DFT results

| Crystal | Symmetry | Case | Method | Result |
|---|---|---|---|---|
| Zn6S5Se | P3m1, no. 156 | - | Stillinger-Weber (force field) | atomic volume 20.3 Å³/atom |
| ordered Sn0.25Ge0.75 | P3m1, no. 156 | [1-100], [11-20] shear strain component = +1.5% | PET-MAD-S 1.6 (machine-learned potential) | frequency of the lowest Γ-point optical mode (negative values denote imaginary frequencies) 39.32 cm⁻¹ |